## CdHgZn₂Te₄ [Amm2], Cm ordering, 46% unlike pairs
Stillinger-Weber (force field) results
shear modulus (Hill average): 19.15 GPa
Young's modulus (Hill average): 50.80 GPa
highest zone-centre vibration of the computed cell: 266.0 cm⁻¹
energy relative to the Pm order with 46% unlike pairs: 2.878 meV/atom
Poisson's ratio (Hill average): 0.327
longitudinal speed of sound in a polycrystal: 3.409 km/s

## Hg₄ZnSeTe₄ [Cm], at the lattice parameters of Cd₄ZnSeTe₄
GGA-PBEsol results
shear modulus (Hill average): 15.50 GPa
Young's modulus (Hill average): 41.89 GPa
Poisson's ratio (Hill average): 0.352
longitudinal speed of sound in a polycrystal: 2.969 km/s
transverse speed of sound in a polycrystal: 1.421 km/s
elastic Debye temperature: 150.6 K